Simulation summary

Calculations on a (011)-oriented surface of Ir7As5Te2Se9 in P1, #1 with r²SCAN+rVV10 (remark: may be polar) yield a specific surface energy of 1.3 J m⁻².
Calculations on a (0001)-oriented surface of Mg3Sn3O6N2 in R-3m, #166 with r2SCAN yield a specific surface energy of 1.6 J m⁻².
Calculations on a (10-12)-oriented surface of Nb14CrB30 in P6/mmm, #191 with r2SCAN yield a specific surface energy of 2.5 J m⁻².
With r2SCAN, we obtain for the (01-12) surface of Ba3Si2Te6 in R-3c a specific surface energy of 0.2 J m⁻².
Calculations on the (0001) surface of Cu3Zr8N12 in R-3m with PBEsol yield a specific surface energy of 0.8 J m⁻².
With r2SCAN, we obtain for a (13-41)-oriented surface of BeGa2O4 in R-3, #148 a specific surface energy of 1.5 J m⁻².
With r2SCAN, we obtain for a (001)-oriented surface of Tl2Zn3S4 in Ibam, #72 (remark: may be polar) a specific surface energy of 0.7 J m⁻².
Calculations on a (110)-oriented surface of Lu2Th(CN2)5 in Pmmm, #47 with r2SCAN yield a specific surface energy of 0.6 J m⁻².
Calculations on a (104)-oriented surface of Pd2CuAg in P4/mmm, #123 with r²SCAN+rVV10 yield a specific surface energy of 1.7 J m⁻².
With r2SCAN, we obtain for a (103)-oriented surface of LuHf2Pt3Sn2Bi in I-4m2, #119 (remark: may be polar) a specific surface energy of 1.6 J m⁻².
Calculations on the (100) surface of NbS2 in I4/m with PBEsol yield a specific surface energy of 0.3 J m⁻².
With r2SCAN, we obtain for the (40-41) surface of Ta3NbN4 in P-6m2 a specific surface energy of 3.2 J m⁻².
Calculations on a (0001)-oriented surface of CoTa3Se6 in P6322, #182 with r2SCAN yield a specific surface energy of 0.4 J m⁻².
Calculations on the (110) surface of Hf3InN in Pm-3m with r2SCAN yield a specific surface energy of 1.7 J m⁻².
Calculations on a (10-14)-oriented surface of Sn2(CN2)3 in R-3c, #167 with r2SCAN yield a specific surface energy of 0.2 J m⁻².
With r²SCAN+rVV10, we obtain for a (210)-oriented surface of ordered GeTe0.25Se0.75 in Pmn21, #31 a specific surface energy of 0.3 J m⁻².
With r2SCAN, we obtain for a (061)-oriented surface of NaSi6N4 in Cc, #9 (remark: may be polar) a specific surface energy of 1.6 J m⁻².
With r2SCAN, we obtain for a (11-22)-oriented surface of CaRu2O6 in P-31m, #162 a specific surface energy of 1.0 J m⁻².
With r2SCAN, we obtain for a (110)-oriented surface of ScNi2Al in Fm-3m, #225 (nonmagnetic calculation) a specific surface energy of 1.6 J m⁻².
Calculations on a (001)-oriented surface of Zr2Pt7Au in Amm2, #38 with PBEsol yield a specific surface energy of 1.4 J m⁻².
With r²SCAN+rVV10, we obtain for a (33-1)-oriented surface of InAl2Sb3 in Cc, #9 a specific surface energy of 0.7 J m⁻².
With r²SCAN+rVV10, we obtain for the (312) surface of Sr4GeTe2 in I-42d (remark: may be polar) a specific surface energy of 0.7 J m⁻².
With r²SCAN+rVV10, we obtain for the (100) surface of Sr8Zn4Ta3SbO20F4 in P1 a specific surface energy of 1.2 J m⁻².
Calculations on a (301)-oriented surface of SrZn11 in I41/amd, #141 with r2SCAN yield a specific surface energy of 1.2 J m⁻².